Calculated properties

Task: estimate the AM05 result for BaPb2S3 (space group P-3m1).
Answer: effective mass of electrons 0.24 m_0

Q: What does DFT (LDA) give for the hafnium zirconium chloride HfZrCl8 (space group P2) (+1.5% biaxial strain in the (001) plane, other dimensions held) (remark: doubtful)?
A: The effective mass of electrons is 4.88 m_0.

Q: What does DFT (PBE) give for orthorhombic GdScO3 (-3% uniaxial strain along [100]) (remark: doubtful)?
A: The effective mass of electrons is 4.32 m_0.

Q: What does vdW-DF-cx give for Lu3TaO7 (space group Cmmm)?
A: The effective mass of electrons is 0.47 m_0.

Q: What does PW91 give for PbMgSeTe (space group P3m1)?
A: The effective mass of electrons is 0.38 m_0.

Task: estimate the DFT (r2SCAN) result for the tantalum niobium vanadium oxide Ta2NbVO10 (space group Pm) (-1% biaxial strain in the (100) plane).
Answer: effective mass of electrons 2.06 m_0

Task: estimate the DFT (r2SCAN) result for LaB2O4Cl (space group P-1) (at 8 GPa) (remark: doubtful).
Answer: effective mass of electrons 2.96 m_0

Task: estimate the DFT (PBE) result for Ga2AlP2As (space group P3m1) (-2.4% biaxial strain in the (0001) plane).
Answer: effective mass of electrons 0.35 m_0

Task: estimate the DFT (PBEsol) result for the potassium silver sulfide K5AgS3 (space group P-62m).
Answer: effective mass of electrons 0.31 m_0

Task: estimate the DFT (PBEsol) result for Sr2HfZrO6 (space group C2/m).
Answer: effective mass of electrons 0.60 m_0

Q: What does DFT (PBEsol) give for the indium gallium aluminum oxide In2GaAlO6 (space group Cm) (+3% biaxial strain in the (001) plane)?
A: The effective mass of electrons is 0.20 m_0.

Task: estimate the DFT (PBE) result for LaBi2FeO6 (space group R3) (remark: doubtful).
Answer: effective mass of electrons 3.70 m_0